First-principles data

Formula	Space group	Functional	Result
yttrium chromium carbide (YCrC2)	P63/mmc	r²SCAN	real permittivity ε′ at 633 nm 4.3; imaginary permittivity ε″ at 633 nm 14
CsRbUSe3	C2/c	r2SCAN+rVV10	mean Bader charge on cesium atoms 0.81 e; mean Bader charge on rubidium atoms 0.80 e; mean Bader charge on uranium atoms 1.92 e; mean Bader charge on selenium atoms -1.18 e
intermetallic Mn3Co5	Cmmm	r²SCAN	plasma frequency ω_p 4.03 eV; Fermi-surface rms average of v_F 4.15 ×10⁵ m/s; electrical resistivity times electron MFP 15.3 ×10⁻¹⁶ Ω m²; min. plasma freq. 3.94 eV; highest plasma frequency ω_p in any direction 4.08 eV; ρλ product along the best axis 14.7 ×10⁻¹⁶ Ω m²
intermetallic FeCo4Ni4	I4/mmm	r²SCAN	Fe-3d N(E_F) per eV per Fe atom 0.56; Co-3d N(E_F) per eV per Co atom 0.92; Ni-3d N(E_F) per eV per Ni atom 0.91